| formula | system | method | remark | result |
|---|---|---|---|---|
| (001)-oriented silicon with a clean 2×1 surface | reaction Ge2H6(g) → Ge2H5* + H* (dissociative adsorption) at facing atoms of two dimer rows (bare Si and bare Si), simulation cell of area 2.36 nm² | RPBE//r2SCAN+rVV10 | not checked against measurements | energy of adsorption of the unreacted species (exothermic taken as negative) 0.15 eV |
| chlorine-passivated germanium (001) surface with 2×1 periodicity | reaction SiH2(g) + Cl* → SiH2Cl* (insertion in a surface bond) at a surface Ge atom, surface supercell of 2.56 nm² | r2SCAN+rVV10 | not checked against measurements; a structure isn't fully relaxed | precursor-state adsorption energy before reaction (negative = bound) -1.27 eV |
| 3/4-ML F-covered GaN(0001) (ML = one F per top Ga) | ligand transfer F* + AlCl(CH3)2 → CH3* + AlFCl(CH3), which hands CH3 to a top Ga atom (originally bonded to 3 N and 3 F), cell area 1.40 nm² | r2SCAN+rVV10 | not checked against measurements; other bonds change too; the polar slab has an unscreened field | adsorption energy of the unreacted molecule (negative = exothermic) -3.16 eV; net reaction energy including product desorption, relative to the separated reactants -0.82 eV; E_des(product) 3.65 eV |
| bare Si0.5Ge0.5(100), with buckled dimers (p(2×2)) | etch step SOCl2(g) → Cl (on 1 Si) + SOCl (on 1 Ge) (SOCl2 breaking its S-Cl bond), 1.22 nm² cell | r2SCAN+rVV10 | not checked against measurements; one random arrangement of the alloy | adsorption energy of the pre-reaction complex (negative if exothermic) -1.15 eV; energy of the product state with respect to the non-interacting reactants -3.10 eV |
| a-SiO₂ with 4.1 F/nm² | etch step (*O)2SiF2 + F(g) → (*O)SiF3 + *O• (F• breaking the Si-O back bond, from the Si side), bonded neighbors of one Si in the initial state: F (1.56 Å), F (1.58 Å), O (1.60 Å), O (1.61 Å), lateral cell area 1.45 nm² | HSE06-D3(BJ)//r2SCAN+rVV10 with a ωB97M-V cluster correction | not checked against measurements; one patch of a glass that a learned potential made; one site of one small amorphous model; the surface is metastable, as it has a lower form | adsorption energy of the unreacted molecule (negative = exothermic) -0.11 eV; reaction energy ΔE_r from the isolated reactants to the product -0.35 eV |
| clean GaSb(110) | reaction H2Se(g) → SeH* + H* (dissociative adsorption; SeH goes to the Ga atom and H to the Sb atom) at two bonded surface atoms (bare Ga and bare Sb), 1.58 nm² cell | ωB97M-V//r2SCAN+rVV10 | not checked against measurements | precursor-state adsorption energy before reaction (negative = bound) -0.72 eV; overall reaction energy, from the separated reactants to the product -0.98 eV |
| (0001)-oriented beta-Si₃N₄ with surface concentrations of 6.0 NH₂/nm2 and 6.0 NH/nm2 | reaction N-H* + SiBr4 → N-SiBr3* + HBr (first ligand exchange), simulation cell of area 1.50 nm² | r2SCAN+rVV10 | not checked against measurements | energy of adsorption of the unreacted species (exothermic taken as negative) -0.44 eV; energy of the separated products relative to the separated reactants -0.39 eV; reaction energy from isolated reactants to adsorbed products (before desorption) -0.31 eV |
| hydroxylated α-Al₂O₃(0001) surface bearing 15.3 bridging OH per nm² | reaction O-H* + Mg(EtCp)2 → O-Mg(EtCp)* + EtCpH (first ligand exchange), simulation cell of area 1.37 nm² | RPBE//r2SCAN+rVV10 | not checked against measurements; a ligand has slipped in that state | energy of adsorption of the unreacted species (exothermic taken as negative) 0.60 eV |